* W (Im-3m), Pd on W's site at the 1/2⟨111⟩ edge dislocation, b = 1/2⟨111⟩, line direction ⟨112⟩, slip plane (110), defect spacing of 7.7 Å along the line: DFT (PBEsol) (remark: the same calculation in r2SCAN missed its lab check) binding energy to the dislocation (positive if they attract) 1.30 eV